DFT-r2SCAN gives Rb2KAgF6 (I4/m) a net magnetic moment μ of 0.00 μB/atom.
r2SCAN+rVV10 gives Tl3Nd2TbTe6 (C2/m) an occupation n_6s per Tl atom of 1.9, a centroid of the occupied Tl 6s PDOS (E_VBM = 0) of -5.33 eV, an occupation n_6p per Tl atom of 1.0, an occupation n_5d per Nd atom of 1.9, an occupation n_5d per Tb atom of 1.9 and an occupation n_5s per Te atom of 1.7.